According to r2SCAN+D3(BJ), the (100) facet of B1 Nb1 V1 in No. 139 (slab thickness = 9.9 Å) has a work function Φ of 3.99 eV.